1. C12H30N2O14 (P-1): DFT-HSE06 computed band gap E_g 5.1 eV
2. PbHF3 (P2_1/m): DFT-HSE06 computed band gap E_g 5.8 eV
3. Y3Ag2In (P4/mmm): DFT-r2SCAN computed band gap E_g 0.0 eV
4. Mg2AgN (Cmcm): DFT-HSE06 computed band gap E_g 0.0 eV
5. NbRhTe5 (Cmcm): DFT-HSE06 computed band gap E_g 0.0 eV
6. Ca2Cu4SnGe3 (P-4m2): DFT-HSE06 computed band gap E_g 0.0 eV
7. Ba3Si6O12N2 (P-3): DFT-HSE06 computed band gap E_g 6.3 eV [experiment: optical gap = 5.25 eV (powder, Tauc plot with exponent 1/2, diffuse reflectance)]
8. Ba10CuZn4W5O30 (C2/m): DFT-r2SCAN computed band gap E_g 0.9 eV
9. Cr4SbSe8 (R-3m): DFT-HSE06 computed band gap E_g 0.0 eV
10. rubidium hexafluoroplatinate(IV) (P-3m1): DFT-HSE06 computed band gap E_g 4.9 eV
11. LaAgSn (P63mc): DFT-HSE06 computed band gap E_g 0.0 eV
12. Nb3C2 (R-3c): DFT-r2SCAN computed band gap E_g 0.0 eV
13. UBr3F (C2/m): DFT-HSE06 computed band gap E_g 3.0 eV
14. ScMgZn4 (F-43m): DFT-r2SCAN computed band gap E_g 0.0 eV
15. Rb3Ti3Te11 (P2_1/c): r2SCAN+rVV10 computed band gap E_g 0.3 eV
16. AgPdAsO6 (P-31c): DFT-HSE06 computed band gap E_g 1.1 eV
17. MgAlO(PO4) (P2_1/c): GW (G₀W₀@r2SCAN) computed band gap E_g 8.8 eV
18. LaCu10In (Pmmm): DFT-r2SCAN computed band gap E_g 0.0 eV
19. Rb4BeSb2 (R-3m): DFT-HSE06 computed band gap E_g 1.6 eV
20. Rb2PbF6 (P-3m1): DFT-HSE06 computed band gap E_g 5.7 eV
21. Cu2OsCl6 (R-3): DFT-HSE06 computed band gap E_g 1.1 eV
22. Rb2U2ZrS6 (C2/m): r2SCAN+rVV10 computed band gap E_g 0.0 eV
23. NaTlPuF6 (P-31c): DFT-HSE06 computed band gap E_g 3.8 eV
24. Na2Ag2UTe4 (C2/m): DFT-HSE06 computed band gap E_g 1.1 eV